First-principles data

| Crystal | Space group | System | Functional | Result |
|---|---|---|---|---|
| SnGe3Te4 | Cm, monoclinic | neutral V_Te (site 1 of 3), 24-atom host supercell | BLYP | computed E_gap (HOMO-LUMO) 0.000 eV |
| RbLiSe | P4/nmm, tetragonal | Pt_Li, sublattice concentration 1/8 | DFT-HSE06 | computed E_gap (HOMO-LUMO) 1.162 eV; total spin moment ms of the cell 1 μ_B; highest spin moment of any atom 0.595 μ_B |